{"compound": "low-density amorphous InGaZnO₄ (5.24 g/cm³)", "system": "O atom (neighbours Ga at 1.75 Å (which has 3 O), Ga at 1.90 Å (4 O), Zn at 1.96 Å (4 O); 2.95 Å from the defect) at an O vacancy (charge +2; the missing O was bonded to 2 In and 1 Ga; nearest metals In at 2.4 Å, Ga at 2.5 Å, In at 2.6 Å, Ga at 3.2 Å and In at 3.4 Å)", "method": "LAK ΔSCF on r²SCAN geometries", "remark": "not checked against measurements; a learned potential made the glass; without the cell's charged background, about 0.2 eV higher per unit of positive charge", "ΔE_B(O 1s) with respect to the pristine-film O average [eV]": 1.34}
{"compound": "α-quartz SiO2", "space_group": "P3221", "system": "S on O's site, in its lowest form at each charge", "method": "r2SCAN meta-GGA", "remark": "not checked against measurements", "E(1+/0) - E_VBM [eV]": 0.79, "∂(ε(+1/0) − E_VBM)/∂P [meV/GPa]": 48, "pressure coefficient of the depth of the (+1/0) charge transition level below the conduction band edge [meV/GPa]": 45}
{"compound": "gas-phase abstraction Cu(iPr-amd) + CH3 → Cu(CH3CH(CH2)NC(CH3)NCH(CH3)CH3) + CH4", "system": "iPr-amd: N,N'-diisopropylacetamidinate", "method": "PBE0-D3(BJ)//ωB97X-D3(BJ)", "remark": "the same calculation in ωB97M-V missed its lab check on transition metals' reaction enthalpies", "enthalpy change from reactants to products at 298 K [kJ mol⁻¹]": -51.2}
{"compound": "amorphous In-Ga-Zn-O (In:Ga:Zn = 1:3:6)", "system": "In atom (bonded to 6 O; 3.85 Å from the defect) at an O vacancy holding one H (charge +1; as H on metal; the missing O was bonded to 1 In, 1 Ga and 2 Zn; nearest metals Ga at 1.9 Å, Zn at 2.0 Å, Zn at 2.4 Å, In at 2.8 Å and Zn at 3.6 Å)", "method": "r2SCAN meta-GGA", "remark": "such values missed their lab check, which had only other elements; a learned potential made the glass; the sign means little, as η is near 1", "quadrupole coupling constant C_Q of ¹¹⁵In [MHz]": -175, "electric field gradient asymmetry parameter": 0.98}
{"compound": "adsorbed H₂O₂ on the O-terminated TiN(111) surface, where O fully occupies the next N layer and every third O carries one H", "system": "coverage 1.08 per nm², reacted: split into 2 × OH (on Ti), 1 O-O bond opened", "method": "rev-vdW-DF2", "remark": "not checked against measurements; an idealized termination; other products may be lower", "reaction energy for chemisorption from the gas, with reaction at the surface (negative = exothermic) [eV]": -4.51}
{"compound": "single Mo atom adsorbed on Al(110)", "method": "r²SCAN+rVV10", "remark": "this method missed its lab check on barriers; the adatom is metastable, as it's lower once it enters or rearranges the surface", "activation energy for adatom hopping along the easiest direction [eV]": 0.135, "adatom–surface atom exchange barrier, E_ex [eV]": 0.135}
{"compound": "SiO₂/relaxed Si₀.₂₅Ge₀.₇₅(001)", "system": "mean line of the regular Si atoms inside the amorphous SiO2 in a stack", "method": "r²SCAN ΔSCF on HSE06 geometries", "remark": "one small model of the interface; the alloy is an ordered stand-in; the frozen core made Si's shifts 12% too large in test molecules; includes this model's interface dipole", "Si 2p binding energy shift relative to the average inside the Si₀.₂₅Ge₀.₇₅ layer [eV]": 4.26}
{"compound": "bare Ru(0001)", "system": "(1,3-cyclohexadiene)(p-cymene)ruthenium adsorbed on a full inhibitor layer of butanethiol (bound by BuSH → C4H9S* + ½ H2; 5.7 per nm²), less one molecule per cell,, 1.57 nm² cell, gas at 10 Pa", "method": "transition-state theory on r²SCAN+rVV10", "remark": "not checked against measurements; with estimated vibrations", "log10 of the equilibrium fractional coverage by the intact molecule at 250 °C, ignoring reactions": -8.3}
{"compound": "gaseous W2Br8S2", "system": "from the crystal with space group P21/c, 2 formula units per primitive cell", "method": "r²SCAN on an unrelaxed geometry taken from a crystal", "energy of the S = 1 state relative to the S = 0 state [kJ/mol]": 157, "energy of the S = 2 state relative to the S = 0 state [kJ/mol]": 311, "energy of the S = 3 state relative to the S = 0 state [kJ/mol]": 559}
{"compound": "the gas-phase silylation TaF5 + SiH2Cl2 → Ta(SiHCl2)F4 + HF", "method": "r²SCAN-D4//ωB97X-D3(BJ)", "remark": "not checked against measurements", "enthalpy change from reactants to products at 298 K [kJ mol⁻¹]": 184.6}
{"compound": "gaseous AlH2(nPr)", "system": "name: dihydrido(propyl)aluminium", "method": "ωB97M-V//ωB97X-D3(BJ)", "energy of the optimised cation relative to the vertically ionised molecule [eV]": -0.99}
{"compound": "MoO2(HCl)(NH) adsorbed on Mo/N-terminated β-Mo2N(001)", "method": "rev-vdW-DF2", "remark": "some starts fell apart, so it may be short-lived", "shortest Mo(adsorbate)–Mo(surface) bond length [Å]": 2.65, "nearest-neighbour N_ads–Mo_surf distance [Å]": 2.03, "nearest-neighbour O_ads–Mo_surf distance [Å]": 2.00, "r(Mo–Cl) within the adsorbate [Å]": 2.92, "r(Cl–H) within the adsorbate [Å]": 1.32, "r(Mo–N) within the adsorbate [Å]": 1.93}